{"compound": "Zn2BaO3", "space_group": "Immm", "method": "TM", "calculated band gap E_g [eV]": 1.52}
{"compound": "Zn2PAt (110)", "space_group": "I-42d", "system": "4.2 Å thick", "method": "r2SCAN", "calculated band gap E_g [eV]": 2.73}
{"compound": "Sn2TaTi3", "space_group": "P-3m1", "method": "rVV10", "calculated band gap E_g [eV]": 0.00}
{"compound": "BiF3", "space_group": "Cmcm", "method": "HISS+SOC", "calculated band gap E_g [eV]": 6.13}
{"compound": "LaZn2As2", "space_group": "P-3m1", "method": "HSE06", "calculated band gap E_g [eV]": 0.00}
{"compound": "Mo2WTa2S10", "space_group": "Cm", "system": "ultrathin sheet, 1 monolayer", "method": "HSE06+D3(BJ)", "calculated band gap E_g [eV]": 0.00}
{"compound": "ordered PbS0.2Se0.8", "space_group": "I4/m", "method": "r2SCAN", "calculated band gap E_g [eV]": 0.68}
{"compound": "GdNiPd3In", "space_group": "R3m", "method": "PBEsol", "calculated band gap E_g [eV]": 0.00}
{"compound": "RbMgIrCl6", "space_group": "P312", "method": "HSEsol+SOC", "calculated band gap E_g [eV]": 3.62}
{"compound": "Zn4Ag4Au5 (110)", "space_group": "I4/m", "system": "7.1 Å thick", "method": "HSE06", "calculated band gap E_g [eV]": 0.00}
{"compound": "Ga2AgInS4", "space_group": "I4/m", "method": "HSE06", "calculated band gap E_g [eV]": 0.85}
{"compound": "Al2Ga4PSb5", "space_group": "R3", "method": "r2SCAN", "calculated band gap E_g [eV]": 0.31}
{"compound": "CaAg2Ga", "space_group": "R-3m", "system": "(10-10) surface, 7.8 Å film", "method": "HSE06", "calculated band gap E_g [eV]": 0.00}
{"compound": "Ga2NiSc (010)", "space_group": "Cmcm", "system": "14.2 Å thick", "method": "HSE06", "calculated band gap E_g [eV]": 0.00}
{"compound": "α-cristobalite germanium(IV) oxide", "method": "LDA", "calculated band gap E_g [eV]": 3.45, "lab value": "GeO2 (amorphous): optical gap = 5.6 eV (absorption edge, fused glass)"}
{"compound": "ordered ScTe0.5S0.5", "space_group": "R3m", "method": "r2SCAN+rVV10", "calculated band gap E_g [eV]": 0.00}
{"compound": "Sn3Te (110)", "space_group": "P4/mmm", "system": "6.1 Å thick", "method": "HSE06", "calculated band gap E_g [eV]": 0.00}
{"compound": "InMg2N", "system": "(11-20)-oriented slab, thickness ≈ 8 Å, indices referred to the ordered cell", "method": "HSE06", "calculated band gap E_g [eV]": 0.00}
{"compound": "Mg5La6Ag", "space_group": "Cmmm", "method": "HSE06", "calculated band gap E_g [eV]": 0.00}
{"compound": "Ag4PtPdY6", "space_group": "I4/mmm", "method": "LDA", "calculated band gap E_g [eV]": 0.00}
{"compound": "BaCuBi", "space_group": "I41md", "system": "(110) surface, 5.0 Å film", "method": "HSE06", "calculated band gap E_g [eV]": 0.65}
{"compound": "RhNb (101)", "space_group": "P4/mmm", "system": "11.4 Å thick", "method": "TM", "calculated band gap E_g [eV]": 0.00, "lab value": "bulk RhNb (L1_0, P4/mmm): band gap = 0 eV (a metal, no gap)"}
{"compound": "beta-BiFeO3", "space_group": "Pnma", "system": "(100) surface, 5.5 Å film", "method": "PBEsol", "remark": "not the ground state", "calculated band gap E_g [eV]": 0.00}
{"compound": "Ta4Co2PdSe12", "space_group": "C2/m", "method": "HSE06+D3(BJ)", "calculated band gap E_g [eV]": 0.18}